Q: What does PBEsol give for SiO2 (I41/amd) (remark: doubtful)?
A: The structural energy difference relative to the P6222 form is 100.8 meV per atom.

Task: estimate the PBE result for fluorite-type SnO2 (Fm-3m) (remark: doubtful: it includes the strain energy of another functional's geometry).
Answer: structural energy difference relative to the P6222 form -123.6 meV per atom

Q: What does PBEsol+D3(BJ) give for CdF2 (P3_121)?
A: The structural energy difference relative to the P6222 form is -269.9 meV per atom.

Task: estimate the GFN1-xTB (tight binding) result for TiO2 (P3221).
Answer: structural energy difference relative to the P6222 form 0.00 meV per atom

Task: estimate the MACE-MPA-0 (machine-learned potential) result for WSi2 (Fm-3m).
Answer: structural energy difference relative to the P6222 form 803.1 meV per atom